Task: estimate the HSE06+D3 result for Y2Te3 in Immm.
Answer: formation energy -1.64 eV per atom

Task: estimate the r²SCAN result for Pb2Pt3O8 in R-3m.
Answer: formation energy -0.83 eV per atom

Task: estimate the r²SCAN result for ErNaO2 in R-3m.
Answer: formation energy -3.12 eV per atom

Q: What does r²SCAN give for SnTh3O8 in P2/c?
A: The formation energy is -3.56 eV per atom.

Q: What does r²SCAN give for Ta2Ti2O9 in P2/m?
A: The formation energy is -3.18 eV per atom.

Task: estimate the r²SCAN+rVV10 result for ordered Hg0.5Zn0.5Te in Pna21.
Answer: formation energy -0.34 eV per atom

Q: What does HSE give for TaGaBa2O6 in Fm-3m?
A: The formation energy is -2.83 eV per atom.

Task: estimate the r²SCAN+rVV10 result for Ga8Ge2As8H9Cl8F in P3m1.
Answer: formation energy -0.59 eV per atom

Task: estimate the r²SCAN result for WRuOs in Cmcm.
Answer: formation energy -0.01 eV per atom

Task: estimate the r²SCAN result for Al3CuRu in P3m1.
Answer: formation energy -0.46 eV per atom

As measured, CuSe2 (phase not stated) has a formation enthalpy of -41.2 kJ/mol (298 K).
Q: What does r²SCAN give for pyrite-type CuSe2?
A: The formation energy is -0.13 eV per atom.

Q: What does HSE give for AlCdAsTe in P3m1?
A: The formation energy is -0.48 eV per atom.

Q: What does r²SCAN give for w-BAs?
A: The formation energy is -0.09 eV per atom.

Task: estimate the r²SCAN+rVV10 result for AlZnNOF6 in Imma.
Answer: formation energy -2.46 eV per atom

Task: estimate the r²SCAN result for Al12Cu12Mg5 in I-43m.
Answer: formation energy -0.16 eV per atom

In the lab, Al2Sr3O6 (Pa-3) shows a formation enthalpy of -3.3398 eV/atom (298 K).
Task: estimate the HSE result for Al2Sr3O6 in P21/c.
Answer: formation energy -3.03 eV per atom